formula & system & method & Zr-N distance (bond that the reaction breaks) [Å] & Zr-N Mayer bond order (bond that the reaction breaks) & H-O distance (bond that the reaction breaks) [Å] & H-O Mayer bond order (bond that the reaction breaks) & Zr-O distance (bond that the reaction forms) [Å] & Zr-O Mayer bond order (bond that the reaction forms) \\
\hline
product complex of Zr(N(CH$_{3}$)$_{2}$)4 + CH$_{3}$OH → Zr(N(CH$_{3}$)$_{2}$)3(CH$_{3}$O) + HN(CH$_{3}$)$_{2}$ (gas-phase protolysis) & spin multiplicity 1 & ωB97X-D3(BJ) & 2.51 & 0.26 & 2.82 & 0.00 & 1.99 & 0.87 \\